We ran B2GP-PLYP-D3(BJ)//ωB97X-D3(BJ) on gaseous FeCl2(CO)3⁺ (sextet, cation of: tricarbonyldichloroiron) (remark: a ground state's spin is unsure) and found that its electronic energy of the quartet relative to the sextet is 0.05 eV.
We ran scalar-relativistic r2SCAN on a pair of neutral Fe and W atoms in vacuum (μ < 0 if W is δ−, lowest-energy electronic solution found) and found that its dipole moment (1.3 Å apart) is 0.28 D, its dipole moment (1.4 Å apart) is 0.49 D, its dipole moment (1.5 Å apart) is 0.71 D, its dipole moment (1.6 Å apart) is 0.85 D, its dipole moment (1.8 Å apart) is 1.20 D and its dipole moment (2 Å apart) is 1.20 D.
When a Nb_Ga center in β-Ga2O3 in No. 12 (4i site, CN = 6 (O), mean d = 2.00 Å) is calculated with DD-RSH-CAM (remark: a lower state may be missing), the zero phonon line (hole capture at charge +1) is 3.93 eV, the relaxation energy (hole capture at charge +1) is 1.15 eV, the mean phonon energy (hole capture at charge +1) is 78 meV, the lower bound on the Huang Rhys factor (hole capture at charge +1) is 14.7, the classical barrier to nonradiative capture (hole capture at charge +1) is 1.68 eV and the emission peak if radiative (hole capture at charge +1) is 2.78 eV.
We ran HSE06 ΔSCF on r2SCAN geometries on an O atom (neighbours Ga at 1.87 Å (which has 5 O), In at 2.10 Å (5 O), In at 2.12 Å (4 O); 2.5 Å from the defect) at an O vacancy holding two H (charge 0; as two H on metals; the missing O was bonded to 3 In and 1 Zn; nearest metals Zn at 1.9 Å, In at 2.2 Å, In at 2.2 Å, In at 2.3 Å and Ga at 3.1 Å) in a-InGaZnO4 (cooling rate 3 K/ps) (remark: not checked against measurements; a learned potential made the glass) and found that its core-level O 1s binding-energy shift (relative to its element's mean in the defect-free film) is -0.21 eV.
We ran DFT (r2SCAN) on the H_i–N_Se center in SeZn (charge 0, C3v symmetry, local vibrational mode: the 4th highest of 4) and found that its harmonic wavenumber is 392 cm-1, its harmonic wavenumber (D in place of the defect's H) is 382 cm-1 and its harmonic wavenumber (¹⁵N in place of ¹⁴N at the defect's N) is 381 cm-1.
When interstitial C in zinc-blende AlP in F-43m is calculated with DFT (r2SCAN) (remark: the spin is unsure; a lower state may be missing), the local moment on the C atom (charge 0, in its PAW sphere) is 0.46 μB and the local moment on the C atom (charge -1, in its PAW sphere) is 0.09 μB.
When the reaction O-H* + RuCpEt(CO)2 → O-RuEt(CO)2* + CpH (RuCpEt(CO)2 = dicarbonyl(cyclopentadienyl)(ethyl)ruthenium) on Cu2O(100) with bridging OH at an areal density of 5.6/nm², standing in for copper's native oxide (1.43 nm² slab cell, gas phase at 10 Pa) is calculated with transition-state theory on HSE06-D3(BJ)//r2SCAN+rVV10 (remark: r2SCAN+rVV10 missed its lab check on sticking probabilities; a higher saddle may lie on the way), the Arrhenius activation energy of the reaction from the adsorbed state (250 °C) is 1.57 eV, the log10 of the rate constant of the reaction from the adsorbed state in s⁻¹ (250 °C) is -3.2, the log10 of the reverse rate constant in s⁻¹ (250 °C) is 11.5 and the log10 of the reaction probability per collision (250 °C) is -13.1.
We ran DFT (r2SCAN) on an In atom (bonded to 5 O; to 6 O without the defect; 2.66 Å from the defect) at an O vacancy (charge +2; the missing O was bonded to 4 In; nearest metals In at 2.2 Å, In at 2.3 Å, In at 2.3 Å, In at 2.7 Å and In at 3.6 Å) in In2O3 in the amorphous phase (remark: not checked against measurements; a learned potential made the glass; includes a lasting rearrangement of the glass; without the cell's charged background, about 0.2 eV higher per unit of positive charge; with the core hole its sign may differ) and found that its initial-state In 1s binding-energy shift (relative to its element's mean in the defect-free film) is -0.07 eV and its initial-state In 1s binding-energy shift (relative to the same atom without the defect) is 0.29 eV.
We ran r2SCAN ΔSCF on r2SCAN+rVV10 geometries on a C atom (in C4H12NSi; bonded to 3 H and Si; one of 2 alike) of the adsorbed product of the step O-H* + SiMe2(NMe2)2 → O-SiMe2(NMe2)* + HNMe2 on hydroxylated (-111) face of monoclinic-phase HfO2 bearing 2.3 terminal and 2.3 bridging OH groups per square nanometer (coverage = 0.76/nm2) (remark: its lab check passed, but had no case like this; the product may have lower forms) and found that its core-level C 1s binding energy (from the vacuum level of the adsorbate-free surface, calibrated to one measured line) is 289.35 eV.
When SiH3Cl adsorbed on clean Ge(100)-p(2×2) with buckled dimers (cell footprint 1.28 nm²) is calculated with rev-vdW-DF2//r2SCAN+rVV10 (remark: this method missed its lab check on desorption), the molecular adsorption energy (negative if bound) is -0.39 eV.
When an unsupported (110) slab of rutile GeO2 (space group P42/mnm) containing 4 cation layers ((2×1) cell, 4 H2O(ads)/36 Å² on each side) is calculated with r2SCAN+rVV10 (remark: not checked against measurements), the surface stress along the cell's 5.75 Å edge (positive if tensile) is 0.82 N/m, the surface stress perpendicular to the cell's 5.75 Å edge (positive if tensile) is -1.26 N/m and the magnitude of the shear surface stress along the cell's 5.75 Å edge is 0.00 N/m.
We ran PBE0-D3(BJ)//ωB97X-D3(BJ) on the gas-phase dissociative electron attachment e⁻ + GeF4(NCMe) → GeF3(NCMe)⁻ (as loosely held pieces) + F (NCMe: acetonitrile) (remark: not checked against measurements) and found that its thermochemical threshold energy at 0 K is 1.09 eV.